{"formula": "pristine CoSi₂(111) terminated by a complete Si–Co–Si triple layer", "case": "surface Co atom (bonded to 7 Si, and to Ru of the adsorbate; 0.7 Å below the adsorbate-free surface's top heavy atom) beside intact adsorbed RuO4, surface coverage 0.91 nm⁻²", "xc": "PBEsol ΔSCF on r2SCAN+rVV10 geometries", "remark": "its lab check passed, but had no case like this; partly dissociated, with a bond stretched by over 18%; may be in another magnetic state; at best metastable, as a reacted form is lower; a bond of the surface opens", "core-level Co 2p3/2 binding-energy shift (relative to the substrate's own line) [eV]": -0.14}
{"formula": "β-Si3N4(0001) with 6.0 NH2 and 6.0 NH per nm²", "case": "band of the N-H stretch of weakly hydrogen-bonded NH bonded to two Si (one mode per cell) at the reacting site before the step N-H* + N-HfCl3* → (N)2HfCl2* + HCl (earlier: HfCl4 binds at N-H and loses Cl as HCl), 1.5 nm² cell", "xc": "r2SCAN+rVV10", "mean length of the stretching bonds [Å]": 1.014, "Cartesian force constant between the bond's two atoms (along the bond) [eV/Å²]": 40.6, "hydrogen-bond length from H to N [Å]": 2.38}
{"formula": "reaction Ti(C6H6)2* → Ti(cyclo[CCHCHCHCHCH])(C6H6)* + H* on Si-terminated C54-TiSi2(111) precovered with 8.8 Cl per nm²", "case": "supercell area of 1.82 nm²", "xc": "rev-vdW-DF2", "remark": "this method missed its lab check on clean surfaces' barriers; the layer has a lower arrangement that the search missed; the barrier may be far too high, as the path may not begin at the reactant's lowest pose; the surface itself rearranges; the layer rearranges into a higher form than its reference, and a lower one may exist; may include a further rebuilding of the surface; any barrier to entering the layer is left out; only an estimate, as no saddle converged", "energy of the transition state relative to the gas-phase reactant [eV]": -0.32}
{"formula": "reaction Ru(C6H6)(tmm)* → Ru(cyclo[CCHCHCHCHCH])(tmm)* + H* on Ru(0001) precovered with 3.1 tmm per nm²", "case": "1.59 nm² cell, tmm: trimethylenemethane", "xc": "harmonic transition-state theory on r2SCAN+rVV10//rev-vdW-DF2", "remark": "the same calculation in rev-vdW-DF2 missed its lab check on clean surfaces' barriers; the barrier may be too high, as the path starts above the reactants' lowest state; may be too fast, as any rise to the separated fragments isn't counted", "log10 of the forward rate constant in s⁻¹ (200 °C)": -3.6, "log10 of the forward rate constant in s⁻¹ (300 °C)": -0.9, "log10 of the forward rate constant in s⁻¹ (400 °C)": 1.1, "log10 of the reaction probability per collision from the gas (300 °C, if the layer doesn't block it)": -12.6}